{"formula": "Hf3ZrO8", "sg": "No. 1", "xc": "HSE", "remark": "doubtful: it includes the strain energy of another functional's geometry", "energy of mixing from HfO2 and ZrO2 in the Pca21 structure [meV/atom]": 0.363}